At the r²SCAN+D3(BJ)-ATM level, a neutral Cl vacancy in Cs2PtCl2Br2 (space group Pmm2) (28-atom cell, from the pure elements) shows an E_f of 3.10 eV.
According to HSE, the (11-20) surface of Hf4C2AsTe (space group P-6m2) (3.4 Å film) has a work function of 4.22 eV.